Computed values

Calculations on interstitial N atom at the Si-type core of the Frank partial of vacancy character in hexagonal SiC [P63mc] (polytype 4H, Burgers vector b = 1/4[0001], line sense ⟨11-20⟩, fault lying in (0001), best core structure located, defects 12.3 Å apart along the core) with dielectric-dependent r2SCAN hybrid on r2SCAN geometries (remark: the same calculation in r2SCAN missed its lab check in Si; the clean core has a lower form, which was corrected for) yield a dislocation binding energy of the defect with charge 0, positive if attractive of 5.17 eV. Calculations on Na interstitial at the Lomer dislocation in cubic Si [Fd-3m] (Burgers vector 1/2⟨110⟩, line along ⟨110⟩, glide plane (001), core structure: 5/7 ring, one defect per 15.4 Å of line) with dielectric-dependent r2SCAN hybrid on r2SCAN geometries (remark: the same calculation in r2SCAN missed its lab check; the crystal between the cell's cores is strongly sheared) yield a dislocation binding energy of the defect with charge +1, positive if attractive of 1.66 eV. With HSE06 on r2SCAN geometries, we obtain for interstitial Ni at the Ga core of the perfect 60° dislocation in GaAs [F-43m] (Burgers vector 1/2⟨110⟩, line along ⟨110⟩, glide plane (111), core structure: glide set, with a 5/7 ring and a single period, one defect per 16.0 Å of line) (remark: the same calculation in r2SCAN missed its lab check in Si) a dislocation binding energy of the defect with charge 0, positive if attractive of 0.77 eV.